First-principles data

PBE0-D3(BJ) gives the gas-phase reaction RhCl(CO)2 → Rh(CO)2 + Cl (remark: not checked against measurements) a bond-breaking enthalpy at 298 K of 359.6 kJ/mol and a reaction entropy ΔSr (298 K, 1 bar) of 134 J/(mol K).
PBE0-D3(BJ)//ωB97X-D3(BJ) gives gaseous Si(iBu)Cl2 (name: dichloro(isobutyl)silicon) (remark: not checked against measurements) a VIE of 8.14 eV, an adiabatic ionization energy (AIE) of 6.96 eV, an EA_vert of 1.19 eV and an anion VDE of 2.78 eV.
r2SCAN-D4//ωB97X-D3(BJ) gives the gas-phase dissociative ionization e⁻ + Se(OEt) → Se⁺ + OEt + 2 e⁻ (remark: not checked against measurements; a structure keeps a stray imaginary mode) a thermochemical onset at 0 K of 12.11 eV.
r2SCAN+rVV10 gives wurtzite BeO doped with 16.7% Zn on the cation sites (single-domain, fully relaxed Be40Zn8O48 supercell, one special quasi-random structure) (remark: not checked against measurements) a piezoelectric constant e33 of 0.50 C/m², a piezoelectric constant e31 of -0.29 C/m², a piezoelectric constant e15 of -0.15 C/m² and an effective e31 of a clamped film of -0.42 C/m².
rev-vdW-DF2 predicts that Ti(cyclo[CCHCHCHCH])(CH3)2Cp adsorbed on Al-terminated Al3Ti(110) (remark: this method missed its lab check) has a formation energy E_f with respect to solid titanium and gaseous CH4 and H2 of 10.99 eV.
ωB97M-V//ωB97X-D3(BJ) gives the gas-phase dissociation CrS → Cr + S (remark: not checked against measurements; spin-contaminated) a bond cleavage energy at 0 K of 3.11 eV.
B2GP-PLYP-D3(BJ)//ωB97X-D3(BJ) gives gaseous As(NH2)3 (name: triaminoarsine) (remark: not checked against measurements) a VIE of 8.87 eV and an adiabatic ionization energy (AIE) of 8.06 eV.
optB88-vdW//r2SCAN+rVV10 predicts that the reaction Ru(tmm)(CO)3 → Ru(tmm)(CO)2* + CO* (Ru(tmm)(CO)3 = tricarbonyl(trimethylenemethane)ruthenium) at a full inhibitor layer of bis(dimethylamino)dimethylsilane (bound by SiMe2(NMe2)2 → SiC6H17N2* + ½ H2; 1.2 per nm²) on clean Pt(111) (1.67 nm² periodic slab model) (remark: not checked against measurements) has a ΔETS (vs. separated reactants) of -1.60 eV, a ΔE‡ (from the adsorbed state) of 0.02 eV, a change in transition-state energy due to the inhibitor (inhibited − uninhibited, most favorable site on each) of 1.43 eV and a reaction energy from the separated reactants to the adsorbed products of -2.52 eV.
RPBE//rev-vdW-DF2 gives the reaction O2* → 2 O* on Rh(111) precovered with 9.9 O per nm² (1.01 nm² cell) (remark: the layer rearranges into a higher form than its reference, and a lower one may exist; the search may have missed a lower arrangement of the layer; the reactant is unbound in this method, so this means little) an Ea from the adsorbed reactant of 0.73 eV.
B2GP-PLYP-D3(BJ)//ωB97X-D3(BJ) gives the gas-phase dissociative ionization e⁻ + AlH3(thf) → AlH2(thf)⁺ + H + 2 e⁻ (thf: tetrahydrofuran) (remark: not checked against measurements) a thermochemical onset at 0 K of 8.55 eV.
r2SCAN+rVV10//rev-vdW-DF2 gives the (CH3)3CN adlayer on the Si-terminated Mo3Si(110) surface (periodic surface cell of 1.35 square nanometres) (remark: not checked against measurements) a ΔEf per adsorbate at θ = 0.7 nm⁻² (ref. CH4(g), NH3(g), H2(g)) of 2.23 eV, a ΔEf per adsorbate at θ = 1.5 nm⁻² (ref. CH4(g), NH3(g), H2(g)) of 2.21 eV, a ΔEf per adsorbate at θ = 2.2 nm⁻² (ref. CH4(g), NH3(g), H2(g)) of 2.22 eV, a ΔEf per adsorbate at θ = 3.0 nm⁻² (ref. CH4(g), NH3(g), H2(g)) of 2.35 eV and a ΔEf per adsorbate at θ = 3.7 nm⁻² (ref. CH4(g), NH3(g), H2(g)) of 2.83 eV.
PBEsol + a Boltzmann size-effect model gives hexagonal Au2InGa2 intermetallic in No. 194 (grain-boundary-free, perfectly rough surfaces (p = 0), orientationally averaged) (remark: not checked against measurements; its bulk resistivity comes from a calculation that missed its lab check) an electrical resistivity as a 5 nm thin film at 295 K of 27.0 micro-ohm cm, an electrical resistivity as a 10 nm thin film at 295 K of 20.6 micro-ohm cm, an electrical resistivity as a 20 nm thin film at 295 K of 17.2 micro-ohm cm and an electrical resistivity as a 50 nm thin film at 295 K of 15.2 micro-ohm cm.